CuAsTe [C2/m] by DFT-r2SCAN -> volume per atom 24.4 Å³/atom
K$_2$(OH)Cl [P2$_1$/m, monoclinic] by DFT-r2SCAN -> principal EFG component V$_{zz}$ at the O site 14.4 ×10²¹ V/m², η$_Q$(O) 0.06, abs(C$_Q$) for O 8.91 MHz, highest NQR transition frequency for O 2.67 MHz, principal EFG component V$_{zz}$ at the H site 4.61 ×10²¹ V/m², η$_Q$(H) 0.01